According to rev-vdW-DF2, AlCp adsorbed on Al/Cu-terminated θ-CuAl2(101) (remark: this method missed its lab check) has a formation energy (against AlCp(g)) of -1.64 eV and a formation energy (against Al(s), CH4(g) and H2(g)) of 5.09 eV. According to r2SCAN, an O atom (bonded to 2 In and 1 Ga; to 1 In and 2 Ga without the defect; 2.51 Å from the defect) at an O vacancy with one H 3.0 Å away (charge +1; as H on metal; the missing O was bonded to 2 In and 2 Ga; the metals nearest to the vacant site are In at 2.2 Å, Ga at 2.4 Å, Ga at 2.4 Å, In at 2.8 Å and Ga at 3.4 Å) in amorphous oxide of In and Ga in the atomic ratio 1:1 (remark: such values missed their lab check; a learned potential made the glass) has a quadrupole coupling C_Q of ¹⁷O of 4.41 MHz and a field-gradient asymmetry η of 0.25. At the LAK on r2SCAN geometries level, heavily doped InSb (F-43m) with 3.12% substitution of In by Mg ([Mg] = 4.5×10²⁰ cm⁻³) (neutral dopants in a periodic supercell, lattice constants fixed at the undoped r2SCAN+rVV10 values, without SOC) (remark: not checked against measurements) shows a Fermi level below the valence band edge (undoped host with as many holes in rigid bands) of 0.198 eV and a density of states at the Fermi level (undoped host with as many holes in rigid bands) of 3.6e+21 per eV per cm³. According to dielectric-dependent r2SCAN hybrid on r2SCAN geometries, Ni_i at the Ga-terminated core of the 90° Shockley partial in gallium(III) phosphide (F-43m) (Burgers vector 1/6⟨112⟩, line along ⟨110⟩, glide plane (111), core structure: glide set, with the double-period reconstruction, one defect per 15.4 Å of line) (remark: the same calculation in r2SCAN missed its lab check in Si; includes the potential of a charged line, which depends on the cell) has a binding energy to the dislocation (positive if they attract, Fermi level at mid-gap, charge +1 at the core and 0 in the bulk) of 0.80 eV.